Ti6In2C (Fm-3m) by DFT (r2SCAN) -> imaginary dielectric function ε_2 (interband only) at 0.5 eV 50, imaginary dielectric function ε_2 (interband only) at 0.75 eV 38, imaginary dielectric function ε_2 (interband only) at 1 eV 23, imaginary dielectric function ε_2 (interband only) at 1.25 eV 22, imaginary dielectric function ε_2 (interband only) at 1.5 eV 27, imaginary dielectric function ε_2 (interband only) at 2 eV 25
calcium gallium bromide Ca5GaBr5 (C2/m, #12) by r²SCAN+rVV10 -> energy separation between the two highest valence bands 0.00 eV
sodium barium cerium selenide NaBa2CeSe4 (P2/m, #10) by hybrid DFT (HSE06) -> calculated direct band gap 2.10 eV
intermetallic La3PdAu2 (Cmmm, #65) by DFT (r2SCAN) -> number of 5d electrons per gold atom in filled states 9.5, band center ε_5d − E_F of occupied Au states -4.90 eV
intermetallic Mn4Co5Zn (P4/mmm, #123) by DFT (r2SCAN) -> average QTAIM charge of Mn 0.49 e, average QTAIM charge of Co -0.40 e, average QTAIM charge of Zn 0.08 e
tantalum niobium boride TaNbB (Cmcm, #63) by DFT (r2SCAN) -> imaginary dielectric function ε_2 (interband only) at 3 eV 17, imaginary dielectric function ε_2 (interband only) at 5 eV 14
RhPt6In (C2/m) by DFT (r2SCAN) -> distance between nearest platinum atoms 2.76 Å, nearest-neighbour bond length d(Rh–Pt) 2.76 Å, nearest-neighbour bond length d(Pt–In) 2.82 Å
intermetallic VCo3Pt12 (P4/mmm, #123) by DFT (r2SCAN) -> nearest-neighbour bond length d(Co–Pt) 2.72 Å, distance between nearest platinum atoms 2.73 Å, nearest-neighbour bond length d(V–Pt) 2.73 Å
intermetallic Ti2NiRh5 (Pbam, #55) by DFT (r2SCAN) -> incompressibility 246 GPa
Ti8Al4CN3 (P-3m1, #164) by DFT (r2SCAN) -> 450 nm reflectance 51 %, 550 nm reflectance 48 %, 633 nm reflectance 44 %, 650 nm reflectance 43 %
Y4Se3S2 (C2/m, #12) by r²SCAN+rVV10 -> lightness (L*) 32, CIE 1976 a* coordinate 7, b* value -19, metric chroma C*_ab 20
manganese zirconium selenide MnZr4Se8 (C2/m, #12) by DFT (r2SCAN) -> number of 3d electrons per manganese atom in filled states 5.4, band center ε_3d − E_F of occupied Mn states -3.60 eV, number of 4d electrons per zirconium atom in filled states 2.8, number of 4p electrons per selenium atom in filled states 4.6, band center ε_4p − E_F of occupied Se states -3.67 eV